Relaxed structures from a DFT study of these cases:
- C on O's site with added F near the interface of amorphous HfO2 on amorphous InGaZnO4
- C on O's site near the interface of amorphous HfO2 on amorphous InGaZnO4

They can include metastable forms and reference structures, such as a clean host or a free molecule. Learned potentials proposed many of the starting structures, and made any amorphous part.

A periodic cell (CGa20Hf40In20O159Zn20, charge +6), relaxed in r2SCAN:
260
Lattice="11 0 0 0 11 0 0 0 26.3517" pbc="T T T"
O 7.904 1.197 0.136
O 6.035 8.546 0.117
In 1.692 9.494 0.249
O 5.264 0.212 0.527
O 4.411 5.749 0.46
Ga 0.792 4.452 0.712
O 3.413 8.434 0.655
O 10.315 5.674 0.846
In 9.646 2.146 0.949
Zn 5.257 2.127 0.986
O 0.194 8.031 1.254
Zn 6.96 7.579 1.51
O 7.15 5.509 1.631
O 7.677 9.844 1.564
In 4.898 9.687 1.848
In 9.72 9.566 1.946
In 1.957 1.179 1.965
O 0.702 2.913 1.977
O 1.781 5.513 1.986
In 3.557 6.774 2.011
O 0.81 10.369 1.98
Zn 7.281 0.65 2.147
O 3.684 2.384 2.211
Ga 8.974 5.566 2.161
O 8.66 7.45 2.437
O 6.422 2.425 2.648
O 9.197 3.759 2.628
Zn 6.074 4.29 2.635
Ga 0.675 6.923 2.671
O 5.286 7.81 2.736
O 9.223 0.964 2.768
Zn 2.949 4.03 2.799
O 3.339 10.674 2.838
O 2.13 7.867 3.326
O 5.939 10.857 3.531
O 4.603 5.077 3.594
Ga 1.869 9.753 3.581
Zn 4.54 1.262 3.666
O 10.441 6.021 3.739
Zn 8.204 2.536 3.819
In 0.073 3.906 3.791
O 10.278 9.212 4.015
O 1.303 0.675 4.155
O 1.99 4.117 4.487
In 5.791 6.874 4.47
In 10.257 0.344 4.595
In 9.001 7.577 4.569
O 7.527 5.747 4.744
Ga 6.804 10.224 4.993
O 10.205 2.574 5.119
O 7.115 8.435 5.164
O 3.904 2.024 5.421
O 2.378 9.573 5.413
O 8.366 0.124 5.486
O 7.291 2.743 5.494
In 3.675 4.4 5.601
O 4.205 6.577 5.812
In 2.225 0.696 6.052
Ga 7.249 4.498 6.053
Ga 3.135 8.08 6.149
Zn 5.579 2.158 6.316
O 6.055 0.081 6.511
O 0.091 10.665 6.484
Zn 0.467 8.81 6.601
O 9.676 7.646 6.721
Ga 10.62 3.031 6.838
O 5.531 4.377 6.845
Ga 7.88 0.945 7.074
O 0.182 4.758 7.109
O 1.69 7.407 7.054
O 4.614 8.714 7.078
O 8.484 4.759 7.391
O 1.06 1.949 7.483
Ga 9.871 5.955 7.496
Zn 5.351 7.008 7.511
O 3.046 4.273 7.625
O 9.314 2.054 7.78
Ga 4.949 10.323 7.765
O 3.247 0.089 7.888
Zn 1.768 5.696 7.906
O 6.633 2.011 8.065
In 8.377 8.552 8.231
O 7.08 7.064 8.34
In 10.701 0.426 8.355
O 8.5 10.601 8.387
Zn 2.251 2.758 8.72
Ga 4.665 4.409 8.697
In 7.878 3.423 8.944
O 0.838 9.544 8.867
O 4.509 6.275 9.127
O 10.397 6.572 9.226
Ga 2.534 10.152 9.352
Zn 5.429 1.552 9.518
O 5.65 10.635 9.474
O 3.985 2.8 9.583
O 6.261 4.416 9.755
O 2.069 5.777 9.865
Ga 0.154 8.2 9.938
O 3.696 8.822 9.939
O 9.488 3.878 10.084
O 9.389 8.766 10.206
In 6.353 6.458 10.302
O 10.36 0.776 10.361
Ga 3.24 7.089 10.451
O 1.372 2.945 10.57
In 8.52 10.791 10.565
O 2.427 0.353 10.689
Ga 9.796 5.572 10.677
O 7.501 1.746 10.891
Ga 5.154 9.537 10.914
O 6.61 8.411 10.995
Ga 1.717 4.642 11.219
O 1.443 7.907 11.205
In 10.414 2.655 11.398
O 8.233 6.159 11.397
O 5.4 1.643 11.581
In 3.22 2.103 11.617
Zn 0.912 0.21 11.871
C 6.638 1.734 11.877
O 0.052 5.046 11.929
O 4.478 6.727 11.868
O 3.198 4.152 12.184
In 8.586 8.189 12.218
O 8.148 10.21 12.475
O 4.783 9.872 12.675
O 10.911 9.856 12.691
Ga 0.857 8.352 12.929
O 10.578 1.508 13.027
Ga 4.406 5.253 12.983
O 7.048 1.767 13.06
Zn 7.612 5.359 13.17
O 10.375 7.273 13.215
O 2.34 1.112 13.266
O 5.98 4.449 13.427
Zn 5.713 8.353 13.433
O 7.353 7.358 13.69
Zn 9.537 10.927 13.681
Zn 3.311 10.372 13.84
O 0.975 3.825 14.013
O 2.331 8.434 14
O 9.101 4.57 14.076
Hf 10.888 5.48 14.103
Hf 0.933 1.979 14.609
O 4.068 5.57 14.828
Hf 6.585 1.282 14.992
O 8.285 0.227 15.228
O 4.924 8.309 15.223
O 4.808 2.336 15.371
Zn 8.202 7.09 15.406
Hf 3.159 7.312 15.429
O 0.152 0.081 15.491
O 1.367 6.224 15.453
Hf 5.579 4.27 15.573
O 10.135 2.471 15.686
O 2.866 10.683 15.679
O 7.3 2.946 15.752
O 9.836 6.067 15.94
O 5.515 10.894 15.946
O 7.071 5.588 16.045
O 2.155 2.299 16.235
Hf 8.941 4.123 16.195
O 7.765 8.491 16.634
Hf 9.564 0.809 16.664
Hf 3.925 1.097 16.823
Hf 5.903 9.085 16.837
Hf 1.294 9.961 16.837
O 2.507 8.183 17.131
O 10.8 8.345 17.089
Hf 0.437 6.424 17.295
O 10.863 4.293 17.391
O 5.211 4.397 17.509
Hf 1.706 3.41 17.836
O 5.161 7.44 17.814
O 8.27 4.584 18.033
O 10.708 10.707 18.004
O 5.602 1.473 18.091
O 2.547 10.868 18.143
O 9.286 2.086 18.233
Hf 6.676 5.998 18.22
Hf 9.148 8.829 18.225
O 8.234 10.65 18.273
O 2.013 5.399 18.408
O 3.341 2.426 18.519
O 5.223 9.899 18.63
O 8.047 7.3 19.05
O 0.825 2.217 19.081
Hf 3.616 8.576 19.099
Hf 5.168 3.258 19.243
O 10.533 6.201 19.191
Hf 9.843 3.894 19.263
Hf 9.726 0.649 19.684
O 1.655 7.996 19.673
Hf 6.239 0.385 19.809
O 5.862 5.265 19.832
Hf 2.501 0.96 19.942
O 9.951 8.897 20.053
O 6.829 2.522 20.182
Hf 1.369 5.997 20.335
O 4.537 1.353 20.511
O 8.637 4.896 20.515
O 4.292 7.602 20.622
O 3.025 10.023 20.574
O 0.529 0.219 20.678
O 0.418 4.267 20.723
O 8.122 0.163 20.806
O 9.626 2.395 20.775
O 4.113 3.902 20.86
Hf 9.231 6.808 20.882
Hf 0.73 9.207 21.14
O 5.963 10.062 21.51
O 2.236 2.157 21.578
Hf 7.574 3.629 21.718
Hf 4.689 5.765 21.655
O 0.155 7.112 21.709
O 7.869 7.938 21.82
Hf 0.335 2.519 21.94
O 2.536 6.026 21.962
O 6.547 5.287 22.341
Hf 4.174 9.357 22.322
Hf 4.141 2.465 22.42
Hf 7.889 9.872 22.399
O 2.089 8.767 22.62
O 10.078 9.63 22.6
O 8.999 5.795 22.845
O 3.98 0.344 22.905
O 6.206 2.536 22.907
O 5.056 7.523 23.09
O 8.806 3.004 23.215
O 4.167 4.413 23.263
O 0.523 1.005 23.483
Hf 1.561 7.013 23.461
O 0.476 3.616 23.568
Hf 7.291 6.837 23.561
O 8.527 0.241 24.036
O 7.267 8.885 24.124
O 3.299 2.263 24.394
Hf 9.695 4.57 24.351
Hf 10.402 10.529 24.397
O 3.988 9.399 24.517
O 6.142 0.44 24.613
Hf 7.384 2.099 24.566
O 0.127 6.14 24.632
O 2.967 6.442 24.74
Hf 4.157 0.367 24.926
O 5.915 6.024 24.887
O 0.63 8.749 24.931
Hf 1.211 2.163 25.039
Hf 3.96 4.429 25.225
O 8.527 6.507 25.251
Hf 4.597 7.556 25.262
O 8.2 3.764 25.515
O 5.57 3.208 25.788
Hf 7.302 10.143 25.815
O 10.696 3.384 25.919
Hf 10.191 7.392 25.892
O 9.321 9.359 25.941
O 10.877 0.826 25.997
O 2.211 3.819 26.057
O 2.432 0.522 26.184
Zn 6.82 4.922 26.169

A periodic cell (CGa20Hf40In20O159Zn20, charge +6), relaxed in r2SCAN:
260
Lattice="11 0 0 0 11 0 0 0 26.3517" pbc="T T T"
O 7.937 1.12 0.109
O 6.075 8.503 0.151
In 1.748 9.423 0.254
O 4.463 5.768 0.449
O 5.249 0.167 0.533
Ga 0.908 4.405 0.726
O 3.476 8.382 0.686
In 9.641 2.189 0.883
O 10.449 5.68 0.889
Zn 5.244 2.082 0.973
O 0.25 8.034 1.191
O 7.234 5.531 1.567
Zn 6.979 7.566 1.589
O 7.703 9.832 1.575
In 1.962 1.138 1.94
In 4.9 9.642 1.87
In 9.758 9.584 1.879
O 0.73 2.874 1.972
O 1.86 5.428 2.047
O 0.824 10.359 1.959
Zn 7.3 0.659 2.074
Ga 9.033 5.581 2.138
In 3.631 6.719 2.078
O 3.698 2.306 2.237
O 8.767 7.481 2.349
O 6.495 2.446 2.537
Zn 6.098 4.295 2.46
O 9.237 3.782 2.603
Ga 0.706 6.864 2.567
O 9.232 1.02 2.733
Zn 3.018 3.952 2.925
O 5.368 7.816 2.876
O 3.333 10.599 2.914
O 2.1 7.878 3.221
O 4.638 5.053 3.405
O 5.951 10.884 3.481
Ga 1.802 9.704 3.596
Zn 4.431 1.162 3.693
Zn 8.174 2.571 3.741
O 10.492 6.023 3.72
In 0.101 3.904 3.75
O 10.238 9.31 3.98
O 1.315 0.647 4.162
In 9.062 7.606 4.471
In 10.242 0.417 4.553
O 1.984 3.903 4.576
O 7.582 5.985 4.595
In 5.552 6.689 4.602
Ga 6.844 10.313 4.93
O 10.222 2.627 5.131
O 3.556 6.476 5.283
O 8.297 0.386 5.427
O 7.197 2.981 5.37
O 3.87 2.033 5.478
O 7.352 8.629 5.468
O 2.138 9.435 5.488
In 3.537 4.403 5.797
Ga 7.319 4.715 5.891
In 2.14 0.684 6.081
Zn 5.648 2.069 6.084
Ga 2.933 7.906 6.16
O 5.921 0.059 6.381
O 5.584 5.207 6.405
O 0.009 10.794 6.492
O 9.772 7.674 6.645
Zn 0.471 8.906 6.707
Ga 10.701 3.074 6.827
O 4.638 8.402 6.805
Ga 7.974 1.066 7.096
O 0.242 4.782 7.19
O 8.42 4.966 7.357
O 1.68 7.442 7.437
Ga 9.934 6.02 7.48
In 8.093 8.739 7.49
Ga 4.831 10.075 7.467
O 1.113 2.002 7.559
Zn 5.411 6.778 7.6
O 9.322 2.203 7.781
O 3.171 10.829 7.803
O 6.619 2.127 7.902
O 3.133 4.311 7.88
Zn 1.732 5.701 8.27
O 8.499 10.634 8.285
In 10.676 0.533 8.393
O 7.026 7.386 8.499
O 0.681 9.604 8.824
In 7.722 3.623 8.854
Zn 2.157 2.789 8.956
O 5.672 10.477 9.079
Zn 5.408 1.413 9.227
O 10.482 6.467 9.229
O 4.494 6.518 9.302
Ga 2.42 10.06 9.34
Ga 4.244 4.559 9.441
O 4.019 2.589 9.742
O 6.107 4.559 9.782
Ga 10.989 8.206 9.822
O 9.2 3.828 10.204
O 2.487 5.404 10.215
O 3.608 8.943 10.239
O 9.298 8.71 10.283
O 10.191 0.885 10.367
In 6.393 6.643 10.388
O 2.125 0.381 10.529
In 8.501 10.671 10.496
Ga 9.707 5.537 10.65
Ga 3.223 7.104 10.674
Ga 5.215 9.693 10.661
O 6.865 1.256 10.796
O 1.402 3 10.785
O 1.397 7.828 10.937
O 8.212 6.264 11.406
In 10.424 2.777 11.515
O 6.332 8.546 11.456
In 3.136 1.905 11.607
Zn 0.642 0.101 11.715
O 5.073 0.322 11.779
C 6.196 1.026 11.874
Ga 1.81 4.642 11.886
O 10.889 4.938 11.889
O 4.606 6.637 12.024
O 3.527 3.865 12.198
In 8.794 8.249 12.368
O 8.21 10.259 12.479
O 10.937 9.615 12.623
Ga 0.97 8.035 12.757
O 10.638 1.395 13.002
O 6.536 1.504 12.97
Ga 4.578 5.051 13.028
O 1.927 6.211 13.111
Zn 7.811 5.351 13.207
O 2.377 1.017 13.307
O 10.39 7.197 13.315
Zn 5.731 7.891 13.325
O 6.206 4.397 13.501
O 1.096 3.696 13.677
Zn 9.651 10.828 13.698
O 7.533 7.319 13.759
O 2.344 8.575 13.87
Zn 2.829 10.36 14.013
O 9.255 4.498 14.111
Hf 0.064 5.455 14.116
Hf 0.987 1.955 14.588
O 4.189 5.413 14.84
Hf 6.655 1.228 15.003
O 4.849 8.158 15.021
Hf 3.011 7.065 15.076
O 8.392 0.217 15.211
O 4.91 2.289 15.443
O 0.264 0.037 15.475
Zn 8.354 7.082 15.483
Hf 5.726 4.213 15.615
O 1.467 5.831 15.65
O 10.29 2.481 15.676
O 7.442 2.891 15.744
O 2.98 10.567 15.858
O 5.605 10.822 15.886
O 9.965 6.062 15.964
O 7.181 5.567 16.09
O 2.231 2.268 16.182
Hf 9.052 4.139 16.223
Hf 9.653 0.833 16.643
O 7.701 8.478 16.651
Hf 5.794 8.937 16.685
Hf 4.021 1.045 16.844
O 2.379 7.975 16.878
Hf 1.302 9.851 16.876
O 10.754 8.31 17.125
O 10.931 4.262 17.431
Hf 0.573 6.461 17.378
O 5.322 4.336 17.545
Hf 1.773 3.383 17.805
O 5.165 7.359 17.821
O 10.671 10.664 17.979
O 5.689 1.418 18.07
O 8.341 4.554 18.064
O 9.351 2.06 18.218
Hf 9.1 8.819 18.241
O 2.483 10.73 18.22
Hf 6.726 5.94 18.251
O 8.191 10.64 18.387
O 3.402 2.338 18.485
O 2.113 5.308 18.502
O 5.177 9.855 18.49
O 0.901 2.208 19.082
O 8.093 7.248 19.067
Hf 3.671 8.482 19.082
O 10.606 6.106 19.229
Hf 5.221 3.183 19.255
Hf 9.921 3.87 19.279
O 1.688 7.917 19.573
Hf 9.746 0.611 19.688
Hf 6.323 0.292 19.751
Hf 2.562 0.894 19.93
O 5.928 5.19 19.87
O 9.996 8.846 20.036
O 6.886 2.435 20.163
Hf 1.437 5.906 20.376
O 4.593 1.278 20.479
O 8.698 4.848 20.545
O 4.339 7.547 20.619
O 3.068 9.937 20.574
O 0.559 0.174 20.667
O 9.672 2.352 20.776
O 0.471 4.21 20.791
O 8.173 0.143 20.86
O 4.161 3.832 20.868
Hf 9.3 6.763 20.892
Hf 0.792 9.153 21.1
O 6.016 9.973 21.444
O 2.296 2.075 21.579
Hf 7.619 3.553 21.694
Hf 4.75 5.696 21.674
O 0.231 7.087 21.705
O 7.915 7.883 21.816
Hf 0.397 2.433 21.925
O 2.608 5.987 21.992
Hf 4.231 9.288 22.302
Hf 4.197 2.385 22.417
O 6.614 5.212 22.36
Hf 7.936 9.817 22.396
O 2.137 8.733 22.6
O 10.118 9.584 22.59
O 4.058 0.266 22.889
O 6.254 2.46 22.896
O 9.081 5.787 22.854
O 5.122 7.457 23.081
O 8.828 2.978 23.222
O 4.227 4.343 23.27
O 0.592 0.94 23.477
Hf 7.345 6.78 23.547
Hf 1.618 6.995 23.472
O 0.523 3.54 23.559
O 8.565 0.195 24.018
O 7.312 8.821 24.132
Hf 9.769 4.511 24.333
O 3.347 2.176 24.381
Hf 10.448 10.492 24.38
O 4.016 9.323 24.517
O 6.175 0.373 24.62
Hf 7.42 2.033 24.561
O 0.182 6.098 24.622
O 3.022 6.405 24.74
Hf 4.186 0.289 24.921
O 5.965 5.958 24.878
O 0.673 8.711 24.911
Hf 1.267 2.126 25.029
Hf 4.051 4.407 25.234
O 8.578 6.395 25.265
Hf 4.658 7.5 25.288
O 8.326 3.641 25.579
O 5.643 3.171 25.787
Hf 7.335 10.082 25.816
O 10.801 3.402 25.915
Hf 10.233 7.349 25.871
O 9.357 9.317 25.93
O 10.883 0.834 25.972
O 2.32 3.753 26.07
Zn 6.979 4.903 26.11
O 2.452 0.455 26.179

A periodic cell (CGa20Hf40In20O159Zn20, charge +6), relaxed in HSE06:
260
Lattice="11 0 0 0 11 0 0 0 26.3517" pbc="T T T"
O 7.928 1.213 0.118
O 6.029 8.57 0.123
In 1.673 9.527 0.25
O 4.374 5.8 0.444
O 5.261 0.228 0.539
O 3.392 8.473 0.645
Ga 0.773 4.447 0.721
O 10.325 5.695 0.851
Zn 5.234 2.141 0.998
In 9.667 2.117 0.958
O 0.164 8.052 1.254
Zn 6.934 7.555 1.498
O 7.707 9.86 1.544
O 7.144 5.495 1.621
In 4.889 9.698 1.84
In 1.956 1.181 1.976
O 0.699 2.907 1.982
O 1.771 5.517 1.988
In 3.514 6.814 1.98
In 9.714 9.554 1.959
O 0.801 10.379 1.984
Zn 7.277 0.656 2.13
Ga 8.967 5.567 2.144
O 3.663 2.387 2.231
O 8.638 7.44 2.434
O 6.424 2.425 2.628
O 9.213 3.775 2.626
Zn 6.09 4.292 2.67
Ga 0.646 6.92 2.653
O 5.25 7.811 2.719
O 9.221 0.977 2.778
Zn 2.955 4.051 2.813
O 3.334 10.674 2.835
O 2.098 7.877 3.293
O 5.938 10.856 3.525
O 4.609 5.063 3.62
Ga 1.872 9.755 3.574
Zn 4.535 1.26 3.666
O 10.432 6.029 3.741
Zn 8.216 2.54 3.805
In 0.077 3.918 3.79
O 10.224 9.216 4.022
O 1.293 0.649 4.167
O 1.988 4.126 4.498
In 5.756 6.893 4.454
In 10.247 0.341 4.604
In 8.962 7.574 4.559
O 7.491 5.785 4.745
Ga 6.804 10.237 4.989
O 10.23 2.575 5.109
O 7.089 8.446 5.124
O 3.908 2 5.433
O 7.262 2.799 5.438
O 2.367 9.553 5.405
O 8.354 0.149 5.496
In 3.678 4.397 5.603
O 4.202 6.587 5.81
In 2.227 0.675 6.046
Ga 7.23 4.523 6.038
Ga 3.123 8.075 6.166
Zn 5.61 2.148 6.294
O 6.06 0.065 6.524
O 0.073 10.648 6.488
Zn 0.443 8.789 6.569
O 9.655 7.633 6.725
Ga 10.636 3.004 6.83
O 5.524 4.375 6.843
O 1.672 7.396 7.045
Ga 7.89 0.886 7.125
O 0.169 4.732 7.138
O 4.589 8.712 7.097
O 8.473 4.768 7.37
O 1.07 1.923 7.476
Ga 9.871 5.944 7.491
Zn 5.348 7.02 7.521
O 3.053 4.268 7.62
O 9.328 2.033 7.772
Ga 4.932 10.324 7.764
O 3.225 0.067 7.877
Zn 1.767 5.683 7.9
O 6.661 2 8.056
In 8.406 8.521 8.283
In 10.717 0.411 8.353
O 7.078 7.075 8.35
O 8.509 10.567 8.422
Zn 2.28 2.737 8.703
Ga 4.678 4.399 8.687
In 7.891 3.43 8.901
O 0.839 9.536 8.889
O 4.518 6.259 9.13
O 10.374 6.56 9.232
Ga 2.537 10.145 9.359
Zn 5.477 1.555 9.542
O 5.606 10.631 9.472
O 4.013 2.793 9.574
O 6.284 4.412 9.727
O 2.068 5.785 9.86
Ga 0.169 8.177 9.945
O 3.685 8.812 9.957
O 9.442 3.853 10.12
O 9.409 8.751 10.226
O 10.37 0.782 10.347
In 6.356 6.444 10.294
O 1.383 2.951 10.548
Ga 3.253 7.074 10.453
In 8.57 10.78 10.597
O 2.431 0.364 10.676
Ga 9.784 5.55 10.681
O 7.434 1.661 10.888
Ga 5.158 9.518 10.909
O 6.611 8.393 10.984
Ga 1.72 4.643 11.204
O 1.445 7.883 11.215
In 10.447 2.649 11.379
O 8.227 6.148 11.397
O 5.366 1.623 11.627
In 3.219 2.107 11.603
Zn 0.938 0.216 11.885
C 6.605 1.679 11.893
O 0.053 5.024 11.917
O 4.483 6.692 11.858
O 3.189 4.146 12.178
In 8.581 8.161 12.217
O 8.189 10.173 12.482
O 4.791 9.852 12.669
O 10.95 9.861 12.704
Ga 0.867 8.346 12.93
O 10.593 1.519 13.015
Ga 4.401 5.234 12.986
O 7.043 1.713 13.062
Zn 7.609 5.343 13.171
O 10.384 7.266 13.202
O 2.348 1.122 13.254
O 5.974 4.438 13.438
Zn 5.724 8.355 13.453
O 7.359 7.347 13.69
Zn 9.565 10.919 13.691
Zn 3.322 10.376 13.837
O 0.979 3.832 14.027
O 2.337 8.428 14.006
O 9.107 4.575 14.081
Hf 10.892 5.478 14.101
Hf 0.937 1.982 14.607
O 4.076 5.573 14.826
Hf 6.6 1.28 15.008
O 8.303 0.237 15.233
O 4.936 8.307 15.242
O 4.827 2.337 15.388
Zn 8.201 7.084 15.41
Hf 3.166 7.313 15.432
O 0.168 0.083 15.49
O 1.374 6.229 15.457
Hf 5.589 4.269 15.58
O 10.146 2.47 15.69
O 7.307 2.953 15.749
O 2.879 10.698 15.677
O 9.848 6.058 15.936
O 5.531 10.896 15.964
O 7.082 5.582 16.057
O 2.163 2.3 16.233
Hf 8.947 4.119 16.195
O 7.774 8.482 16.643
Hf 9.587 0.798 16.671
Hf 3.934 1.1 16.832
Hf 1.32 9.967 16.836
Hf 5.916 9.083 16.853
O 2.541 8.201 17.132
O 10.824 8.341 17.084
Hf 0.434 6.411 17.291
O 10.865 4.29 17.401
O 5.228 4.405 17.52
Hf 1.711 3.41 17.829
O 5.188 7.444 17.834
O 8.283 4.573 18.034
O 10.753 10.71 18.003
O 5.602 1.475 18.113
O 2.579 10.875 18.142
O 9.306 2.071 18.236
Hf 6.687 5.987 18.231
Hf 9.173 8.814 18.217
O 8.293 10.639 18.232
O 2.006 5.399 18.401
O 3.348 2.438 18.514
O 5.244 9.898 18.643
O 0.847 2.22 19.08
O 8.065 7.295 19.054
Hf 3.631 8.583 19.112
O 10.541 6.219 19.19
Hf 5.167 3.265 19.253
Hf 9.846 3.871 19.265
Hf 9.738 0.623 19.679
O 1.67 7.997 19.675
Hf 6.218 0.398 19.832
O 5.874 5.257 19.844
Hf 2.497 0.97 19.941
O 9.958 8.927 20.048
O 6.82 2.529 20.203
Hf 1.361 6 20.326
O 4.527 1.368 20.522
O 8.649 4.888 20.513
O 4.294 7.605 20.631
O 3.03 10.029 20.578
O 0.545 0.218 20.675
O 0.411 4.269 20.718
O 8.111 0.145 20.776
O 9.651 2.367 20.761
O 4.116 3.913 20.869
Hf 9.229 6.804 20.878
Hf 0.739 9.208 21.132
O 5.961 10.076 21.527
O 2.234 2.164 21.58
Hf 7.55 3.665 21.724
Hf 4.676 5.776 21.667
O 0.154 7.121 21.698
O 7.878 7.942 21.823
Hf 0.332 2.522 21.942
O 2.525 6.03 21.955
Hf 4.172 9.373 22.333
Hf 4.132 2.478 22.428
O 6.532 5.313 22.352
Hf 7.893 9.873 22.388
O 2.086 8.774 22.62
O 10.082 9.64 22.596
O 8.983 5.794 22.835
O 3.984 0.362 22.917
O 6.203 2.556 22.919
O 5.045 7.54 23.097
O 8.811 3.012 23.183
O 4.155 4.423 23.269
Hf 1.557 7.019 23.448
O 0.517 1.019 23.484
O 0.465 3.618 23.575
Hf 7.287 6.853 23.567
O 8.525 0.249 24.015
O 7.264 8.901 24.115
Hf 9.689 4.581 24.337
O 3.284 2.274 24.4
Hf 10.401 10.534 24.387
Hf 7.408 2.094 24.541
O 3.991 9.422 24.516
O 6.142 0.462 24.631
O 0.12 6.156 24.616
O 2.961 6.463 24.726
Hf 4.157 0.384 24.935
O 5.916 6.061 24.901
O 0.632 8.77 24.939
Hf 1.2 2.177 25.039
Hf 3.93 4.455 25.227
O 8.539 6.521 25.238
Hf 4.589 7.576 25.262
O 8.168 3.785 25.452
O 5.519 3.255 25.825
Hf 7.31 10.152 25.808
O 10.667 3.385 25.931
Hf 10.192 7.409 25.879
O 9.319 9.364 25.908
O 10.881 0.826 25.991
O 2.184 3.835 26.053
O 2.43 0.535 26.196
Zn 6.788 4.902 26.162
